Simulation summary

[HSE06] La1 Na1 Te2 [R-3m]: lowest optical phonon frequency at Γ (imaginary shown as negative) = 87.72 1/cm